Computed values

Crystal & Space group & Case & Theory & Remark & Result \\
\hline
Ga3AlP2Sb2 & P3m1 & +2% uniaxial strain along [11-20], other dimensions held & DFT-r2SCAN & - & mean nearest-neighbour (NN) spacing 2.457 angstrom; minimum first-shell distance around Sb 2.585 angstrom; longest Sb bond length in the first coordination shell 2.662 angstrom \\
Cu2GaBS4 & I-4 & - & r2SCAN+D3(BJ) & - & computed energy band gap 2.20 eV \\
ordered CdSn0.5Ge0.5P2 & I-4 & (100) plane strained biaxially by +1.2% & MACE-MPA-0+D3(BJ) (machine-learned potential) & without LO-TO splitting & highest optical phonon frequency at Γ 338 cm⁻¹ \\
Si3CGe2 & I-4m2 & - & DFT-r2SCAN & - & DOS near EF (about ±0.2 eV) 0.040 states/eV per atom \\